Relaxed structures from a DFT study of C on N's site next to Ga on Al's site in AlN (P63mc)

They can include metastable forms and reference structures, such as a clean host or a free molecule. Learned potentials proposed many of the starting structures, and made any amorphous part.

A periodic cell (Al149CGaN149, charge +1, net moment 2 μB), relaxed in DD-r2SCAN (23.6% exact exchange):
300
Lattice="15.468 0 0 -7.734 13.3956 0 0 0 14.8518" pbc="T T T"
N 0 1.786 1.889
N 3.087 1.787 1.89
N 6.193 1.771 1.887
N 9.283 1.783 1.89
N 12.376 1.785 1.89
N 4.665 4.386 1.87
N -1.547 4.468 1.892
N 1.547 4.477 1.889
N 7.742 4.46 1.891
N 10.831 4.464 1.89
N -3.106 7.15 1.887
C 3.135 7.12 1.929
N 9.296 7.146 1.887
N -0.049 7.159 1.884
N 6.267 7.161 1.87
N -4.647 9.828 1.889
N -1.561 9.831 1.889
N 4.63 9.816 1.889
N 7.73 9.828 1.89
N 1.509 9.858 1.884
N -6.191 12.504 1.889
N -3.101 12.505 1.889
N -0.012 12.51 1.887
N 3.09 12.501 1.892
N 6.186 12.501 1.889
Al 1.546 0.89 2.475
Al 4.639 0.893 2.473
Al 7.736 0.892 2.476
Al 10.829 0.896 2.475
Al 13.92 0.893 2.475
Al 6.214 3.541 2.48
Al -0.013 3.561 2.477
Al 3.098 3.564 2.481
Al 9.289 3.567 2.475
Al 12.372 3.569 2.475
Al 1.391 6.217 2.515
Ga 4.752 6.186 2.501
Al 7.774 6.243 2.48
Al 10.829 6.249 2.476
Al -1.586 6.251 2.478
Al -3.106 8.935 2.474
Al -0.028 8.946 2.479
Al 6.196 8.93 2.481
Al 9.28 8.931 2.473
Al 3.045 9.082 2.515
Al -4.645 11.612 2.474
Al -1.558 11.617 2.474
Al 1.527 11.642 2.478
Al 4.643 11.626 2.477
Al 7.735 11.611 2.475
N 1.546 0.894 4.366
N 4.64 0.895 4.365
N 7.736 0.891 4.366
N 10.829 0.891 4.365
N 13.921 0.892 4.364
N 0.003 3.576 4.365
N 3.096 3.576 4.369
N 6.192 3.567 4.37
N 9.284 3.57 4.366
N 12.377 3.571 4.365
N 4.656 6.242 4.437
N 7.74 6.248 4.37
N 10.829 6.249 4.366
N -1.548 6.253 4.367
N 1.541 6.258 4.369
N -3.097 8.931 4.365
N -0.006 8.933 4.368
N 3.084 8.931 4.369
N 6.184 8.925 4.369
N 9.278 8.929 4.365
N -4.643 11.611 4.365
N -1.55 11.612 4.365
N 1.544 11.609 4.367
N 4.638 11.604 4.365
N 7.732 11.609 4.366
Al -0.001 1.784 4.952
Al 3.093 1.783 4.952
Al 6.189 1.78 4.955
Al 9.283 1.785 4.952
Al 12.375 1.785 4.952
Al 4.648 4.445 4.977
Al -1.549 4.465 4.954
Al 1.55 4.455 4.963
Al 7.74 4.461 4.956
Al 10.829 4.464 4.952
Al -3.099 7.147 4.955
Al 3.097 7.142 4.966
Al 6.208 7.147 4.977
Al 9.286 7.145 4.955
Al -0.018 7.156 4.969
Al -4.644 9.825 4.951
Al -1.558 9.829 4.953
Al 1.527 9.832 4.969
Al 4.65 9.825 4.963
Al 7.736 9.825 4.952
Al -6.189 12.503 4.951
Al -3.098 12.504 4.951
Al -0.005 12.505 4.955
Al 3.092 12.504 4.954
Al 6.188 12.503 4.952
N -0.001 1.787 6.841
N 3.092 1.787 6.842
N 6.188 1.784 6.843
N 9.282 1.784 6.841
N 12.375 1.785 6.841
N -1.546 4.466 6.842
N 1.548 4.469 6.847
N 7.736 4.464 6.845
N 10.829 4.465 6.841
N -3.093 7.145 6.843
N 3.091 7.145 6.85
N 9.283 7.144 6.843
N -4.642 9.824 6.841
N -1.549 9.824 6.842
N 4.637 9.82 6.847
N 7.732 9.824 6.842
N -6.189 12.503 6.841
N -3.095 12.503 6.841
N -0.001 12.501 6.843
N 3.093 12.501 6.842
N 6.185 12.502 6.841
N 4.642 4.459 6.86
N 0 7.145 6.85
N 6.192 7.145 6.86
N 1.546 9.822 6.85
Al 1.545 0.892 7.426
Al 4.64 0.892 7.427
Al 7.735 0.892 7.427
Al 10.828 0.893 7.427
Al 13.92 0.893 7.427
Al -0.003 3.571 7.429
Al 3.093 3.567 7.434
Al 6.193 3.567 7.433
Al 9.284 3.57 7.427
Al 12.374 3.571 7.427
Al -1.551 6.249 7.431
Al 4.643 6.249 7.434
Al 7.741 6.248 7.433
Al 10.828 6.25 7.427
Al 1.545 6.252 7.44
Al -3.097 8.932 7.427
Al -0.006 8.933 7.434
Al 3.092 8.931 7.44
Al 6.191 8.933 7.434
Al 9.281 8.931 7.427
Al -4.642 11.61 7.426
Al -1.55 11.611 7.427
Al 1.546 11.614 7.43
Al 4.64 11.612 7.429
Al 7.734 11.61 7.426
N 1.545 0.893 9.317
N 4.639 0.893 9.317
N 7.735 0.892 9.317
N 10.828 0.892 9.317
N 13.921 0.893 9.317
N -0.001 3.572 9.318
N 3.091 3.57 9.322
N 6.19 3.57 9.321
N 9.283 3.57 9.316
N 12.375 3.571 9.317
N 7.737 6.249 9.321
N -1.548 6.251 9.319
N 1.547 6.252 9.332
N 4.639 6.252 9.329
N 10.828 6.25 9.317
N -3.095 8.931 9.317
N -0.003 8.932 9.321
N 3.092 8.929 9.332
N 6.187 8.932 9.322
N 9.28 8.931 9.317
N -4.642 11.61 9.316
N -1.549 11.61 9.317
N 1.546 11.61 9.319
N 4.64 11.61 9.318
N 7.733 11.61 9.317
Al -0.001 1.784 9.901
Al 3.093 1.782 9.902
Al 6.188 1.782 9.9
Al 9.282 1.785 9.9
Al 12.374 1.786 9.901
Al -1.549 4.464 9.902
Al 1.544 4.459 9.901
Al 4.643 4.458 9.897
Al 7.738 4.462 9.9
Al 10.828 4.464 9.9
Al -3.096 7.145 9.901
Al -0.007 7.146 9.9
Al 3.094 7.143 9.911
Al 6.194 7.145 9.897
Al 9.284 7.145 9.9
Al -4.642 9.825 9.9
Al -1.553 9.826 9.902
Al 1.541 9.828 9.9
Al 4.644 9.828 9.901
Al 7.737 9.826 9.902
Al -6.188 12.502 9.9
Al -3.096 12.503 9.9
Al -0.003 12.504 9.9
Al 3.093 12.504 9.902
Al 6.188 12.504 9.901
N -0.001 1.785 11.793
N 3.093 1.784 11.792
N 6.187 1.782 11.79
N 9.282 1.785 11.791
N 12.374 1.785 11.792
N -1.547 4.465 11.793
N 1.544 4.461 11.793
N 4.643 4.457 11.79
N 7.737 4.463 11.789
N 10.829 4.464 11.791
N -3.096 7.146 11.791
N -0.007 7.147 11.793
N 3.094 7.144 11.824
N 6.195 7.145 11.79
N 9.284 7.146 11.79
N -4.642 9.825 11.791
N -1.551 9.825 11.793
N 1.54 9.828 11.793
N 4.643 9.827 11.793
N 7.735 9.825 11.792
N -6.189 12.503 11.791
N -3.096 12.503 11.791
N -0.003 12.503 11.791
N 3.093 12.502 11.793
N 6.187 12.503 11.793
Al 1.526 6.241 12.348
Al 4.663 6.238 12.348
Al 3.091 8.953 12.348
Al 1.546 0.891 12.375
Al 4.64 0.891 12.375
Al 7.735 0.893 12.373
Al 10.828 0.894 12.375
Al 13.92 0.893 12.374
Al -0.005 3.567 12.375
Al 3.094 3.566 12.371
Al 6.195 3.564 12.369
Al 9.284 3.57 12.374
Al 12.373 3.571 12.375
Al -1.556 6.25 12.373
Al 7.744 6.247 12.369
Al 10.828 6.25 12.373
Al -3.098 8.932 12.374
Al -0.009 8.935 12.372
Al 6.192 8.933 12.371
Al 9.281 8.931 12.375
Al -4.642 11.61 12.375
Al -1.551 11.612 12.374
Al 1.543 11.618 12.373
Al 4.641 11.616 12.375
Al 7.735 11.611 12.375
N 1.545 0.894 14.266
N 4.639 0.895 14.267
N 7.736 0.893 14.263
N 10.829 0.892 14.267
N 13.921 0.893 14.267
N -0.001 3.573 14.269
N 3.091 3.574 14.264
N 6.196 3.567 14.258
N 9.285 3.569 14.266
N 12.375 3.571 14.267
N 1.531 6.249 14.262
N 4.657 6.241 14.257
N 7.743 6.246 14.258
N 10.828 6.249 14.263
N -1.552 6.251 14.265
N -3.098 8.931 14.266
N -0.006 8.933 14.267
N 3.087 8.945 14.262
N 6.184 8.931 14.264
N 9.278 8.93 14.267
N -4.643 11.611 14.266
N -1.55 11.612 14.266
N 1.544 11.614 14.265
N 4.638 11.609 14.269
N 7.732 11.61 14.266
Al 3.095 7.143 14.627
Al -0.001 1.783 14.848
Al 3.092 1.783 14.85
Al 6.19 1.781 14.847
Al 9.282 1.785 14.849
Al 12.374 1.786 14.849
Al 4.65 4.442 14.839
Al -1.551 4.465 14.849
Al 1.546 4.456 14.843
Al 7.741 4.461 14.848
Al 10.829 4.464 14.849
Al -3.101 7.146 14.847
Al 6.212 7.146 14.839
Al 9.286 7.143 14.847
Al -0.022 7.153 14.843
Al -4.645 9.826 14.85
Al -1.559 9.83 14.849
Al 1.527 9.837 14.843
Al 4.647 9.828 14.843
Al 7.736 9.826 14.85
Al -6.189 12.503 14.85
Al -3.098 12.504 14.85
Al -0.006 12.507 14.847
Al 3.091 12.506 14.849
Al 6.188 12.504 14.848

A periodic cell (Al149CGaN149, net moment 1 μB), relaxed in DD-r2SCAN (23.6% exact exchange):
300
Lattice="15.468 0 0 -7.734 13.3956 0 0 0 14.8518" pbc="T T T"
Al 3.092 1.783 0.001
Al 6.187 1.787 0
Al 9.279 1.787 0
Al 12.372 1.786 -0.001
Al 4.638 4.457 0.005
Al 7.732 4.466 0.001
Al 10.825 4.465 -0.001
Al 6.19 7.149 0.005
Al 9.278 7.143 0
Al -4.642 9.823 0.001
Al -1.55 9.825 0.001
Al 1.538 9.835 0.002
Al 4.645 9.832 0
Al 7.733 9.825 0.002
Al -6.188 12.502 0
Al -3.095 12.502 0.001
Al -0.003 12.507 -0.001
Al 3.092 12.506 -0.001
Al 6.187 12.505 -0.001
N -0.005 1.775 1.889
N 3.092 1.776 1.891
N 6.194 1.773 1.891
N 9.281 1.787 1.892
N 12.374 1.787 1.891
N 1.525 4.422 1.88
N 4.66 4.394 1.882
N -1.553 4.461 1.89
N 7.739 4.462 1.894
N 10.828 4.465 1.892
N -3.101 7.145 1.889
N -0.037 7.14 1.882
N 9.295 7.145 1.891
N 6.258 7.164 1.882
N -4.638 9.824 1.891
N -1.546 9.823 1.891
N 7.741 9.83 1.892
N 1.534 9.86 1.889
N 4.666 9.865 1.886
N -6.185 12.501 1.891
N -3.093 12.5 1.891
N -0.004 12.509 1.89
N 3.094 12.511 1.892
N 6.194 12.512 1.89
C 3.092 7.16 1.957
Al 1.478 6.196 2.448
Al 1.546 0.889 2.475
Al 4.642 0.89 2.475
Al 7.736 0.892 2.477
Al 10.827 0.898 2.477
Al 13.92 0.894 2.477
Al -0.015 3.552 2.475
Al 3.093 3.562 2.475
Al 6.202 3.552 2.482
Al 9.283 3.571 2.477
Al 12.37 3.57 2.476
Al -1.567 6.247 2.475
Ga 4.683 6.228 2.511
Al 7.759 6.248 2.482
Al 10.83 6.25 2.477
Al -3.093 8.93 2.474
Al 0.005 8.929 2.471
Al 6.194 8.937 2.478
Al 9.284 8.93 2.475
Al 3.107 9.021 2.472
Al -4.639 11.609 2.475
Al -1.546 11.609 2.474
Al 1.54 11.631 2.478
Al 4.65 11.634 2.478
Al 7.736 11.612 2.475
N 1.547 0.892 4.367
N 4.642 0.892 4.368
N 7.736 0.892 4.369
N 10.829 0.895 4.368
N 13.921 0.895 4.368
N -0.001 3.57 4.367
N 3.097 3.571 4.368
N 6.194 3.566 4.374
N 9.283 3.572 4.369
N 12.374 3.572 4.367
N -1.548 6.25 4.366
N 1.546 6.248 4.351
N 7.743 6.25 4.374
N 10.831 6.25 4.368
N -3.092 8.93 4.366
N 0.003 8.931 4.363
N 3.097 8.946 4.372
N 6.19 8.93 4.371
N 9.283 8.93 4.368
N -4.639 11.609 4.367
N -1.545 11.609 4.366
N 1.547 11.616 4.369
N 4.643 11.615 4.37
N 7.735 11.611 4.368
N 4.664 6.239 4.458
Al 1.55 4.461 4.948
Al 0 7.146 4.945
Al 3.097 7.148 4.94
Al -1.545 9.823 4.948
Al 0.001 1.785 4.952
Al 3.094 1.783 4.95
Al 6.19 1.782 4.955
Al 9.282 1.786 4.953
Al 12.375 1.787 4.952
Al 4.647 4.448 4.973
Al -1.547 4.464 4.951
Al 7.737 4.464 4.957
Al 10.829 4.465 4.952
Al -3.093 7.145 4.952
Al 6.206 7.148 4.974
Al 9.287 7.145 4.955
Al -4.639 9.823 4.95
Al 1.545 9.829 4.952
Al 4.648 9.828 4.956
Al 7.737 9.825 4.951
Al -6.186 12.502 4.951
Al -3.093 12.501 4.95
Al 0 12.504 4.953
Al 3.095 12.505 4.953
Al 6.19 12.505 4.954
N 0.001 1.786 6.843
N 3.093 1.784 6.842
N 6.188 1.784 6.846
N 9.281 1.786 6.844
N 12.375 1.786 6.843
N -1.547 4.465 6.841
N 1.548 4.466 6.841
N 7.735 4.465 6.848
N 10.828 4.465 6.843
N -3.093 7.145 6.842
N 0.001 7.144 6.837
N 3.089 7.147 6.839
N 9.284 7.145 6.846
N -4.639 9.824 6.842
N -1.546 9.823 6.839
N 1.546 9.825 6.843
N 4.643 9.825 6.847
N 7.736 9.825 6.843
N -6.186 12.502 6.842
N -3.093 12.502 6.842
N 0 12.503 6.844
N 3.094 12.504 6.844
N 6.189 12.504 6.844
N 4.642 4.455 6.86
N 6.197 7.149 6.861
Al 1.547 0.892 7.426
Al 4.64 0.892 7.427
Al 7.735 0.892 7.428
Al 10.828 0.894 7.427
Al 13.921 0.894 7.427
Al 0 3.572 7.424
Al 3.092 3.568 7.431
Al 6.19 3.568 7.434
Al 9.282 3.572 7.428
Al 12.374 3.572 7.426
Al -1.546 6.251 7.423
Al 1.548 6.252 7.425
Al 4.64 6.252 7.42
Al 7.739 6.251 7.435
Al 10.829 6.251 7.427
Al -3.093 8.931 7.425
Al 0 8.931 7.423
Al 3.093 8.931 7.425
Al 6.191 8.934 7.434
Al 9.282 8.931 7.427
Al -4.64 11.609 7.426
Al -1.547 11.609 7.425
Al 1.547 11.611 7.426
Al 4.641 11.612 7.427
Al 7.735 11.61 7.427
N 1.546 0.892 9.317
N 4.64 0.892 9.318
N 7.734 0.893 9.318
N 10.827 0.894 9.317
N 13.92 0.893 9.317
N -0.002 3.571 9.314
N 3.091 3.57 9.32
N 6.188 3.571 9.323
N 9.281 3.572 9.318
N 12.373 3.572 9.316
N -1.549 6.251 9.314
N 1.545 6.251 9.318
N 4.638 6.252 9.317
N 7.735 6.251 9.324
N 10.827 6.251 9.318
N -3.094 8.931 9.316
N -0.002 8.931 9.314
N 3.092 8.931 9.319
N 6.187 8.933 9.323
N 9.281 8.931 9.318
N -4.641 11.609 9.317
N -1.548 11.609 9.317
N 1.546 11.611 9.317
N 4.64 11.611 9.317
N 7.734 11.61 9.318
Al -0.001 1.785 9.899
Al 3.093 1.784 9.902
Al 6.186 1.785 9.903
Al 9.28 1.786 9.902
Al 12.373 1.786 9.9
Al -1.549 4.465 9.898
Al 1.544 4.463 9.898
Al 4.639 4.466 9.899
Al 7.735 4.464 9.904
Al 10.827 4.465 9.901
Al -3.095 7.145 9.899
Al -0.004 7.146 9.896
Al 3.092 7.145 9.901
Al 6.186 7.144 9.9
Al 9.281 7.145 9.903
Al -4.641 9.824 9.902
Al -1.548 9.824 9.9
Al 1.544 9.825 9.897
Al 4.64 9.826 9.9
Al 7.735 9.825 9.904
Al -6.187 12.502 9.902
Al -3.094 12.502 9.901
Al -0.002 12.503 9.901
Al 3.093 12.504 9.9
Al 6.187 12.503 9.901
N -0.002 1.784 11.789
N 3.092 1.784 11.792
N 6.185 1.786 11.793
N 9.279 1.787 11.792
N 12.373 1.786 11.791
N -1.55 4.465 11.788
N 1.542 4.461 11.787
N 4.638 4.467 11.793
N 7.733 4.465 11.792
N 10.825 4.465 11.792
N -3.098 7.145 11.79
N -0.008 7.146 11.786
N 3.087 7.145 11.8
N 6.183 7.144 11.794
N 9.279 7.146 11.793
N -4.642 9.824 11.792
N -1.549 9.824 11.791
N 1.542 9.827 11.788
N 4.639 9.826 11.791
N 7.733 9.824 11.794
N -6.188 12.502 11.792
N -3.095 12.502 11.792
N -0.003 12.504 11.791
N 3.092 12.504 11.79
N 6.187 12.503 11.791
Al 1.545 0.892 12.376
Al 4.639 0.892 12.377
Al 7.732 0.894 12.376
Al 10.826 0.894 12.376
Al 13.919 0.893 12.374
Al -0.006 3.568 12.372
Al 3.091 3.57 12.374
Al 6.187 3.572 12.375
Al 9.279 3.572 12.377
Al 12.371 3.572 12.375
Al -1.554 6.25 12.372
Al 1.532 6.245 12.358
Al 4.639 6.25 12.375
Al 7.733 6.251 12.375
Al 10.824 6.251 12.375
Al -3.096 8.931 12.376
Al -0.004 8.932 12.374
Al 3.09 8.941 12.364
Al 6.186 8.932 12.376
Al 9.28 8.931 12.378
Al -4.642 11.609 12.377
Al -1.549 11.61 12.376
Al 1.544 11.614 12.374
Al 4.639 11.613 12.374
Al 7.733 11.61 12.377
N 1.545 0.892 14.267
N 4.64 0.893 14.268
N 7.733 0.895 14.266
N 10.826 0.895 14.266
N 13.918 0.893 14.264
N -0.009 3.566 14.261
N 3.089 3.57 14.263
N 6.187 3.573 14.263
N 9.279 3.573 14.268
N 12.37 3.571 14.266
N -1.558 6.248 14.261
N 1.52 6.24 14.251
N 7.731 6.25 14.263
N 4.627 6.256 14.28
N 10.823 6.25 14.265
N -3.095 8.93 14.267
N -0.002 8.931 14.266
N 3.087 8.944 14.26
N 6.185 8.933 14.265
N 9.279 8.93 14.269
N -4.641 11.609 14.268
N -1.548 11.61 14.267
N 1.545 11.616 14.264
N 4.638 11.615 14.263
N 7.733 11.61 14.267
Al -0.004 1.782 14.85
Al -1.552 4.463 14.849
Al 1.538 4.45 14.845
Al -3.101 7.144 14.85
Al -0.019 7.144 14.847
Al 3.054 7.151 14.771

A periodic cell (Al149CGaN149, charge -1), relaxed in DD-r2SCAN (23.6% exact exchange):
300
Lattice="15.468 0 0 -7.734 13.3956 0 0 0 14.8518" pbc="T T T"
Al 0 1.787 0.002
Al 9.278 1.787 0.001
Al 12.373 1.786 0.001
Al -1.547 4.466 0.001
Al 10.825 4.466 0.001
Al -3.095 7.144 0
Al -4.643 9.823 0.001
Al -1.547 9.823 0.001
Al -6.189 12.503 0
Al -3.095 12.504 0.001
Al -0.001 12.503 0
Al 3.093 12.502 0.001
Al 6.185 12.501 0.001
N 4.639 4.408 1.844
N 3.042 7.173 1.844
N 6.236 7.173 1.844
N -0.002 1.786 1.892
N 3.089 1.778 1.886
N 6.19 1.778 1.886
N 9.28 1.786 1.892
N 12.373 1.786 1.892
N -1.548 4.465 1.892
N 1.547 4.466 1.889
N 7.731 4.467 1.889
N 10.826 4.465 1.892
N -3.095 7.145 1.889
N -0.011 7.146 1.886
N 9.289 7.146 1.886
N -4.64 9.825 1.89
N -1.55 9.825 1.89
N 1.54 9.831 1.886
N 4.639 9.821 1.889
N 7.738 9.831 1.886
N -6.188 12.503 1.889
N -3.095 12.501 1.89
N -0.002 12.503 1.889
N 3.093 12.503 1.892
N 6.185 12.503 1.892
Al 1.546 0.892 2.476
Al 4.639 0.894 2.474
Al 7.732 0.892 2.476
Al 10.826 0.893 2.477
Al 13.92 0.893 2.477
Al 0.004 3.575 2.478
Al 3.098 3.569 2.479
Al 6.18 3.569 2.479
Al 9.274 3.576 2.478
Al 12.373 3.573 2.477
Al -1.549 6.252 2.476
Al 1.546 6.258 2.479
Ga 4.639 6.251 2.536
Al 7.732 6.258 2.479
Al 10.827 6.253 2.476
Al -3.095 8.93 2.475
Al 0 8.93 2.474
Al 3.087 8.927 2.479
Al 6.191 8.927 2.48
Al 9.278 8.93 2.474
Al -4.642 11.61 2.475
Al -1.548 11.61 2.475
Al 1.544 11.61 2.476
Al 4.639 11.603 2.478
Al 7.734 11.61 2.476
N 1.541 0.885 4.366
N 4.639 0.884 4.367
N 7.737 0.885 4.366
N 10.827 0.894 4.367
N 13.919 0.893 4.367
N 3.08 3.537 4.368
N 6.198 3.537 4.368
N -0.001 3.572 4.368
N 9.279 3.572 4.368
N 12.373 3.572 4.367
N -1.557 6.252 4.366
N 1.509 6.258 4.368
C 4.639 6.251 4.447
N 7.769 6.258 4.368
N 10.836 6.252 4.366
N -3.095 8.932 4.367
N -0.01 8.935 4.367
N 9.288 8.935 4.367
N 3.068 8.959 4.368
N 6.21 8.959 4.368
N -4.641 11.609 4.367
N -1.549 11.609 4.367
N 1.541 11.618 4.366
N 4.639 11.609 4.368
N 7.738 11.618 4.366
Al 0.001 1.787 4.949
Al 9.277 1.788 4.949
Al 12.373 1.786 4.95
Al -1.546 4.467 4.949
Al 1.559 4.473 4.945
Al 7.719 4.473 4.945
Al 10.824 4.466 4.949
Al 4.639 9.808 4.945
Al 3.092 12.5 4.949
Al 6.186 12.5 4.949
Al 3.089 1.775 4.952
Al 6.189 1.775 4.952
Al 4.639 4.446 4.971
Al -3.095 7.145 4.951
Al -0.013 7.147 4.952
Al 9.291 7.147 4.952
Al 3.075 7.154 4.971
Al 6.203 7.154 4.971
Al -4.64 9.825 4.951
Al -1.55 9.825 4.951
Al 1.538 9.832 4.952
Al 7.74 9.832 4.952
Al -6.188 12.502 4.951
Al -3.095 12.5 4.951
Al -0.002 12.502 4.951
N -0.002 1.785 6.842
N 3.089 1.775 6.846
N 6.189 1.775 6.846
N 9.28 1.785 6.842
N 12.373 1.786 6.842
N -1.55 4.465 6.842
N 1.545 4.465 6.844
N 7.733 4.465 6.844
N 10.828 4.465 6.842
N -3.095 7.146 6.844
N -0.013 7.147 6.846
N 9.291 7.147 6.846
N -4.639 9.825 6.843
N -1.551 9.825 6.843
N 1.537 9.833 6.846
N 4.639 9.824 6.844
N 7.741 9.832 6.846
N -6.187 12.502 6.844
N -3.095 12.5 6.843
N -0.003 12.502 6.844
N 3.091 12.504 6.842
N 6.187 12.504 6.842
N 4.639 4.426 6.88
N 3.058 7.164 6.88
N 6.22 7.164 6.88
Al 1.544 0.891 7.427
Al 4.639 0.892 7.426
Al 7.734 0.891 7.427
Al 10.826 0.893 7.424
Al 13.92 0.893 7.424
Al 0 3.573 7.421
Al 3.089 3.564 7.431
Al 6.189 3.564 7.431
Al 9.278 3.573 7.421
Al 12.373 3.572 7.424
Al -1.551 6.251 7.427
Al 1.537 6.253 7.431
Al 4.639 6.251 7.356
Al 7.741 6.253 7.431
Al 10.829 6.251 7.427
Al -3.095 8.931 7.426
Al -0.003 8.931 7.426
Al 3.087 8.937 7.431
Al 6.192 8.937 7.431
Al 9.281 8.931 7.426
Al -4.642 11.61 7.426
Al -1.548 11.61 7.427
Al 1.544 11.612 7.427
Al 4.639 11.608 7.421
Al 7.734 11.612 7.427
N 1.543 0.891 9.318
N 4.639 0.891 9.318
N 7.735 0.891 9.318
N 10.827 0.894 9.317
N 13.919 0.894 9.317
N -0.006 3.57 9.314
N 3.084 3.566 9.322
N 6.194 3.566 9.322
N 9.284 3.57 9.314
N 12.373 3.571 9.317
N 1.535 6.248 9.322
N 7.743 6.248 9.322
N -1.551 6.25 9.318
N 4.639 6.251 9.288
N 10.829 6.25 9.318
N -3.095 8.931 9.318
N -0.004 8.932 9.318
N 3.091 8.941 9.322
N 6.188 8.941 9.322
N 9.282 8.932 9.318
N -4.642 11.61 9.318
N -1.548 11.61 9.318
N 1.545 11.613 9.318
N 4.639 11.615 9.314
N 7.733 11.613 9.318
Al -0.002 1.786 9.9
Al 3.091 1.784 9.9
Al 6.187 1.784 9.9
Al 9.28 1.786 9.9
Al 12.373 1.786 9.901
Al -1.548 4.465 9.9
Al 1.542 4.463 9.898
Al 4.639 4.47 9.876
Al 7.736 4.463 9.898
Al 10.826 4.465 9.9
Al -3.095 7.144 9.902
Al -0.004 7.145 9.9
Al 3.096 7.142 9.876
Al 6.182 7.142 9.876
Al 9.282 7.145 9.9
Al -4.642 9.824 9.902
Al -1.548 9.824 9.902
Al 1.544 9.826 9.9
Al 4.639 9.828 9.898
Al 7.734 9.826 9.9
Al -6.189 12.503 9.902
Al -3.095 12.503 9.902
Al -0.001 12.503 9.902
Al 3.093 12.503 9.9
Al 6.185 12.503 9.9
N -0.002 1.786 11.792
N 3.092 1.782 11.789
N 6.186 1.782 11.789
N 9.28 1.786 11.792
N 12.373 1.786 11.792
N -1.549 4.465 11.792
N 1.541 4.463 11.786
N 4.639 4.464 11.774
N 7.737 4.463 11.786
N 10.827 4.465 11.792
N -3.095 7.145 11.793
N -0.006 7.146 11.789
N 3.091 7.145 11.774
N 6.187 7.145 11.774
N 9.284 7.146 11.789
N -4.641 9.824 11.792
N -1.549 9.824 11.792
N 1.542 9.826 11.789
N 4.639 9.829 11.786
N 7.736 9.826 11.789
N -6.188 12.503 11.793
N -3.095 12.501 11.792
N -0.002 12.503 11.793
N 3.092 12.504 11.792
N 6.186 12.504 11.792
Al 1.545 0.894 12.377
Al 4.639 0.893 12.376
Al 7.733 0.894 12.377
Al 10.826 0.893 12.377
Al 13.92 0.893 12.377
Al -0.001 3.573 12.377
Al 3.092 3.573 12.363
Al 6.186 3.573 12.363
Al 9.279 3.573 12.377
Al 12.373 3.573 12.377
Al -1.548 6.251 12.377
Al 1.546 6.251 12.363
Al 4.639 6.252 12.359
Al 7.732 6.251 12.363
Al 10.826 6.251 12.377
Al -3.095 8.931 12.377
Al -0.001 8.931 12.376
Al 3.093 8.93 12.363
Al 6.185 8.93 12.363
Al 9.279 8.931 12.376
Al -4.642 11.61 12.377
Al -1.548 11.61 12.377
Al 1.546 11.61 12.377
Al 4.639 11.609 12.377
Al 7.732 11.609 12.377
N 3.087 3.569 14.249
N 6.191 3.569 14.249
N 1.54 6.249 14.249
N 7.738 6.249 14.249
N 4.639 6.252 14.244
N 3.092 8.936 14.249
N 6.186 8.936 14.249
N 1.544 0.893 14.266
N 4.639 0.893 14.265
N 7.734 0.893 14.266
N 10.826 0.893 14.268
N 13.92 0.893 14.268
N -0.002 3.572 14.267
N 9.28 3.572 14.267
N 12.373 3.572 14.268
N -1.549 6.251 14.266
N 10.827 6.251 14.266
N -3.095 8.931 14.267
N -0.002 8.931 14.265
N 9.28 8.931 14.265
N -4.642 11.61 14.267
N -1.548 11.61 14.267
N 1.546 11.611 14.266
N 4.639 11.611 14.267
N 7.733 11.611 14.266
Al 3.092 1.79 14.85
Al 6.186 1.79 14.85
Al 1.55 4.468 14.849
Al 4.639 4.463 14.835
Al 7.728 4.468 14.849
Al 0.002 7.143 14.85
Al 3.091 7.146 14.835
Al 6.188 7.145 14.835
Al 9.276 7.143 14.85
Al 1.549 9.822 14.85
Al 4.639 9.818 14.849
Al 7.729 9.822 14.85
